Simulation summary

| compound | space group | case | theory | remark | result |
|---|---|---|---|---|---|
| BCl + I channel of gas-phase BClI dissociation | - | - | CCSD(T)//ωB97X-D3(BJ) | not checked against measurements | bond dissociation energy (BDE) at 0 K 1.70 eV |
| ZnTe | F-43m | anti-phase boundary on the (110) plane, after in-plane rigid-body translation from the ideal structure, 3% compressive strain normal to the plane, including work against the constant stress, fault spacing 30 Å | TASK on r2SCAN geometries | not checked against measurements | calculated BGN 1.557 eV; VBM shift relative to the perfect crystal 0.641 eV; conduction band minimum relative to that of the pristine bulk -0.916 eV |
| gas-phase reaction SnBr → Sn + Br | - | - | r2SCAN-D4//PBE0-D3(BJ) | spin-orbit coupling is treated only roughly | bond dissociation energy at 298 K (as an enthalpy) 322.3 kJ mol⁻¹ |
| the reaction SiBr3* → SiBr2* + Br* on Si-terminated NbSi2(10-12) | - | - | optB88-vdW//rev-vdW-DF2 | the same calculation in rev-vdW-DF2 missed its lab check; no saddle was found on the path | energy barrier of the proposed pathway from the adsorbed reactant 0.11 eV |
| amorphous In-Ga-Zn oxide (In:Ga:Zn = 1:4:1) | - | Zn atom (bonded to 5 O at 1.99 to 2.17 Å), defect-free, quenched sample 1 | r2SCAN | such values missed their lab check; a learned potential made the glass | ⁶⁷Zn NMR quadrupolar coupling parameter C_Q 8.8 MHz; asymmetry ηQ of the quadrupole coupling tensor 0.39 |
| β-Si3N4(0001) with 6.0 NH2 and 6.0 NH per nm² | - | reaction N-Hf(NH2)2(NEtMe)* + NH3 → N-Hf(NH2)3* + HNEtMe (co-reactant's ligand exchange; following N-H* + Hf(NEtMe)4 → N-Hf(NEtMe)3* + HNEtMe and then N-Hf(NEtMe)3* + NH3 → N-Hf(NH2)(NEtMe)2* + HNEtMe and then N-Hf(NH2)(NEtMe)2* + NH3 → N-Hf(NH2)2(NEtMe)* + HNEtMe; the grafted Hf is bonded to one NH and one NH2 of the surface), 1.50 nm² cell | HSE06-D3(BJ)//r2SCAN+rVV10 | r2SCAN+rVV10 missed its lab check on barriers | activation energy from the adsorbed state 0.84 eV; apparent activation energy (TS relative to the separated reactants) 0.24 eV; reverse reaction barrier relative to the adsorbed product state 0.39 eV; overall activation energy, largest rise from any state to a later one, with desorption included 0.84 eV |
| a single Cu adatom on one layer of pseudomorphic Co on Cu(111) | - | - | r2SCAN+rVV10 | not checked against measurements; the added element's arrangement is assumed | lowest hopping diffusion barrier 0.044 eV |
| SiHCl2 adsorbed on a silicon-terminated C54 TiSi2(111) surface already carrying 4.4 CH3CH(CH3)O per square nanometer | - | slab cell with a surface area of 1.36 nm² | optB88-vdW//rev-vdW-DF2 | the same calculation in rev-vdW-DF2 missed its lab check on clean surfaces; the surface itself rearranges; the layer rearranges into a higher form than its reference, and a lower one may exist; an adsorbed state may be short-lived; the layer has a lower arrangement that the search missed; the search may have missed a lower arrangement of the layer | reaction energy to form it from the gases HCl, SiH4 and H2 -1.18 eV; shift in adsorption energy vs. the clean surface (positive if weaker) 1.16 eV |
| Y-Nb co-doped m-ZrO2 (P21/c), 6.25 cat% Y and 6.25 cat% Nb | - | coherent with the (001) plane of the polar phase at -2% biaxial strain, in its own most stable orientation, one SQS supercell (Zr28Y2Nb2O64) | r2SCAN+rVV10 | - | density ρ 5.996 g/cc; effective frequency of the polar phonons 361 cm-1 |
| polar Pca2₁ phase of Hf0.5Zr0.5O2 with 6.25 cat.% Y and compensating vacancies on 1.56% of O sites | - | (001) layer under equibiaxial strain of +3%, one Hf15Zr15Y2O63 special quasi-random cell, domain-wall-free switching through Pbcm with oxygen displaced across the cation layers | LDA | not checked against measurements | ferroelectric switching barrier 140.7 meV per formula unit; E_reversed − E_initial (dopants fixed in place) 4.3 meV per formula unit; Ps along c (ΔP/2) 68.5 μC/cm² |
| φ-AgIn2 | I4/mcm | J ∥ [001] on (100), single crystal, Fuchs-Sondheimer-type diffuse surfaces with p = 0 | r2SCAN + a Boltzmann size-effect model | not checked against measurements; its bulk resistivity comes from a calculation that missed its lab check | resistivity of a 5 nm wide square wire at 295 K 29.8 μΩ-cm; resistivity of a 10 nm wide square wire at 295 K 22.2 μΩ-cm; resistivity of a 20 nm wide square wire at 295 K 17.9 μΩ-cm |
| corundum (Al2O3) | - | Co interstitial defect, μ_tot(q = +3) = 2 μB, μ_tot(q = +2) = 3 μB, q = +3 in a metastable atomic configuration | HISS | a lower electronic state was found; such values missed their lab check | energy released on relaxing charge state +3 from the equilibrium geometry of charge state +2 to its own 1.46 eV; mean number of phonons emitted (Huang–Rhys factor) on relaxing in charge state +3 from the charge +2 geometry 18; effective vibrational energy ħΩ of the charge +3 state along the +3/+2 configuration coordinate 75 meV; energy released on relaxing charge state +2 from the equilibrium geometry of charge state +3 to its own 1.61 eV; mean number of phonons emitted (Huang–Rhys factor) on relaxing in charge state +2 from the charge +3 geometry 20; effective vibrational energy ħΩ of the charge +2 state along the +3/+2 configuration coordinate 76 meV |
| Si | - | substitutional O, zero net charge, vacancy-interstitial-type complex with oxygen off-center, concentration 1x10^20 cm^-3 | HSE06 (partly with r2SCAN force constants) + T-matrix and Boltzmann transport | the same calculation in r2SCAN missed its lab check; from a small supercell, whose images affect the defect strongly | LTC at 300 K with a 20 nm boundary MFP 11.8 W/(m·K); LTC at 300 K with a 100 nm boundary MFP 20.1 W/(m·K); LTC at 300 K with a 1000 nm boundary MFP 27.5 W/(m·K) |
| the gas-phase ligand exchange Si(OCH3)4 + Al(CH3)3 → Si(CH3)(OCH3)3 + Al(CH3O)(CH3)2 | - | - | PW6B95-D3(BJ)//ωB97X-D3(BJ) | not checked against measurements | heat of reaction ΔH at 298 K -30.1 kJ mol⁻¹ |
| gaseous RuF2Cl2 | - | name: dichlorodifluororuthenium | ωB97M-V//ωB97X-D3(BJ) | a ground state's spin is unsure | energy change on structural relaxation of the cation after vertical ionization -0.32 eV; energy change on structural relaxation of the anion after vertical electron attachment -1.32 eV |
| gaseous tert-butanol (tBuOH) | - | C atom (bonded to 3 H and C; one of 3 alike), isolated gas-phase molecule | HSE06 ΔSCF on r2SCAN+rVV10 geometries | - | C 1s XPS binding energy on the vacuum scale with single-line experimental calibration 290.54 eV; carbon 1s core-electron binding energy shift (ΔCEBE) from C bonded to 4 H in gaseous CH4 -0.30 eV |